Calculated properties

crystal & space group & method & result \\
\hline
half-Heusler BiPdSc & - & DFT-r2SCAN & band gap pressure coefficient 2.7 meV/GPa; calculated bandgap volume deformation potential αV -0.26 eV; calculated hydrostatic deformation potential of the lowest direct gap (dE/d ln V) -6.81 eV; bulk modulus under hydrostatic loading 96.5 GPa \\
HfGeTe3 & Pnma, no. 62 & r²SCAN+rVV10 & band gap pressure coefficient -25.6 meV/GPa; calculated bandgap volume deformation potential αV 0.52 eV; calculated hydrostatic deformation potential of the lowest direct gap (dE/d ln V) 0.52 eV; bulk modulus under hydrostatic loading 20.3 GPa \\
Mg2BN2Cl & Pbca, no. 61 & DFT-r2SCAN & band gap pressure coefficient 61.6 meV/GPa; calculated bandgap volume deformation potential αV -4.65 eV; calculated hydrostatic deformation potential of the lowest direct gap (dE/d ln V) -4.69 eV; bulk modulus under hydrostatic loading 75.5 GPa \\
TiHf2Se6 & C2/m, no. 12 & r²SCAN+rVV10 & band gap pressure coefficient -83.5 meV/GPa; calculated bandgap volume deformation potential αV 2.32 eV; calculated hydrostatic deformation potential of the lowest direct gap (dE/d ln V) 1.79 eV; bulk modulus under hydrostatic loading 27.8 GPa \\
TaCoLaBaO6 & Cm, no. 8 & r²SCAN+U & band gap pressure coefficient -17.7 meV/GPa; calculated bandgap volume deformation potential αV 2.67 eV; calculated hydrostatic deformation potential of the lowest direct gap (dE/d ln V) 2.27 eV; logarithmic volume derivative of the magnetic moment 0.00; bulk modulus under hydrostatic loading 151 GPa \\
PdLaSbO6 & P312, no. 149 & DFT-r2SCAN & band gap pressure coefficient 18.9 meV/GPa; calculated bandgap volume deformation potential αV -2.71 eV; calculated hydrostatic deformation potential of the lowest direct gap (dE/d ln V) -2.97 eV; bulk modulus under hydrostatic loading 144 GPa \\
TlK2Rb3F6 & C2/m, no. 12 & DFT-r2SCAN & band gap pressure coefficient -18.7 meV/GPa; calculated bandgap volume deformation potential αV 0.62 eV; calculated hydrostatic deformation potential of the lowest direct gap (dE/d ln V) 1.08 eV; bulk modulus under hydrostatic loading 33.2 GPa \\
Zr5CaBa4O15 & I-42m, no. 121 & DFT-r2SCAN & band gap pressure coefficient 17.8 meV/GPa; calculated bandgap volume deformation potential αV -2.78 eV; bulk modulus under hydrostatic loading 156 GPa \\
aluminium vanadate & I-4, no. 82 & DFT-r2SCAN & band gap pressure coefficient 323 meV/GPa; calculated bandgap volume deformation potential αV -2.11 eV; calculated hydrostatic deformation potential of the lowest direct gap (dE/d ln V) -0.73 eV; bulk modulus under hydrostatic loading 6.5 GPa \\
C18H18AuN6NaO2S6 & P-1, no. 2 & r²SCAN+rVV10 & band gap pressure coefficient -41.6 meV/GPa; calculated bandgap volume deformation potential αV 0.50 eV; calculated hydrostatic deformation potential of the lowest direct gap (dE/d ln V) 0.50 eV; bulk modulus under hydrostatic loading 12.0 GPa \\
GaBa12Si3S20 & Pm, no. 6 & r²SCAN+rVV10 & band gap pressure coefficient -8.5 meV/GPa; calculated bandgap volume deformation potential αV 0.38 eV; calculated hydrostatic deformation potential of the lowest direct gap (dE/d ln V) 0.27 eV; bulk modulus under hydrostatic loading 45.1 GPa \\
Ni6O7 & P-1 & r²SCAN+U & band gap pressure coefficient -2.6 meV/GPa; calculated bandgap volume deformation potential αV 0.46 eV; calculated hydrostatic deformation potential of the lowest direct gap (dE/d ln V) 0.39 eV; logarithmic volume derivative of the magnetic moment 0.28; bulk modulus under hydrostatic loading 176 GPa \\
C5H5ClCuN2O3 & C2/c, no. 15 & r²SCAN+rVV10 & band gap pressure coefficient -8.0 meV/GPa; calculated bandgap volume deformation potential αV 0.14 eV; calculated hydrostatic deformation potential of the lowest direct gap (dE/d ln V) 0.15 eV; logarithmic volume derivative of the magnetic moment 0.01; bulk modulus under hydrostatic loading 17.5 GPa \\
MoLa3N5 & I4/mcm, no. 140 & DFT-r2SCAN & band gap pressure coefficient -12.8 meV/GPa; calculated bandgap volume deformation potential αV 1.63 eV; calculated hydrostatic deformation potential of the lowest direct gap (dE/d ln V) 2.01 eV; bulk modulus under hydrostatic loading 128 GPa \\
Mn2Sr2OSe2F2 & I4/mmm, no. 139 & DFT-r2SCAN & band gap pressure coefficient -50.4 meV/GPa; calculated bandgap volume deformation potential αV 3.29 eV; calculated hydrostatic deformation potential of the lowest direct gap (dE/d ln V) 2.79 eV; logarithmic volume derivative of the magnetic moment 0.13; bulk modulus under hydrostatic loading 65.3 GPa \\
BiAgO2 & P21/m, no. 11 & r²SCAN+rVV10 & band gap pressure coefficient -44.1 meV/GPa; calculated bandgap volume deformation potential αV 2.25 eV; calculated hydrostatic deformation potential of the lowest direct gap (dE/d ln V) 1.60 eV; bulk modulus under hydrostatic loading 51.1 GPa \\
wolframite-type MnReO4 & P2/c & r²SCAN+U & band gap pressure coefficient -19.0 meV/GPa; calculated bandgap volume deformation potential αV 2.43 eV; calculated hydrostatic deformation potential of the lowest direct gap (dE/d ln V) 1.40 eV; logarithmic volume derivative of the magnetic moment 0.27; bulk modulus under hydrostatic loading 128 GPa \\
V2PtBaO8 & P-3, no. 147 & DFT-r2SCAN & band gap pressure coefficient 10.7 meV/GPa; calculated bandgap volume deformation potential αV -0.44 eV; calculated hydrostatic deformation potential of the lowest direct gap (dE/d ln V) -0.28 eV; bulk modulus under hydrostatic loading 41.1 GPa \\
C13H9BCl3N & P-1 & r²SCAN+rVV10 & band gap pressure coefficient -131 meV/GPa; calculated bandgap volume deformation potential αV 1.61 eV; calculated hydrostatic deformation potential of the lowest direct gap (dE/d ln V) 1.61 eV; bulk modulus under hydrostatic loading 12.4 GPa \\
Ba2BiPdO6 & C2/m & DFT-r2SCAN & band gap pressure coefficient 2.1 meV/GPa; calculated bandgap volume deformation potential αV -0.19 eV; calculated hydrostatic deformation potential of the lowest direct gap (dE/d ln V) -0.39 eV; logarithmic volume derivative of the magnetic moment 0.20; bulk modulus under hydrostatic loading 91.1 GPa \\
CaSr2P2 & Cmc21, no. 36 & r²SCAN+rVV10 & band gap pressure coefficient -24.7 meV/GPa; calculated bandgap volume deformation potential αV 1.00 eV; calculated hydrostatic deformation potential of the lowest direct gap (dE/d ln V) 1.00 eV; bulk modulus under hydrostatic loading 40.6 GPa \\
FeCuF6 & R-3, no. 148 & r²SCAN+U & band gap pressure coefficient 35.6 meV/GPa; calculated bandgap volume deformation potential αV -1.02 eV; calculated hydrostatic deformation potential of the lowest direct gap (dE/d ln V) 0.11 eV; logarithmic volume derivative of the magnetic moment -0.09; bulk modulus under hydrostatic loading 28.7 GPa \\
SnAs4Se7 & P-3m1, no. 164 & r²SCAN+rVV10 & band gap pressure coefficient 33.8 meV/GPa; calculated bandgap volume deformation potential αV -1.22 eV; calculated hydrostatic deformation potential of the lowest direct gap (dE/d ln V) 3.37 eV; bulk modulus under hydrostatic loading 36.2 GPa \\
MoGd3O7 & Pnma, no. 62 & r²SCAN+U & band gap pressure coefficient 2.5 meV/GPa; calculated bandgap volume deformation potential αV -0.33 eV; logarithmic volume derivative of the magnetic moment 0.03; bulk modulus under hydrostatic loading 133 GPa \\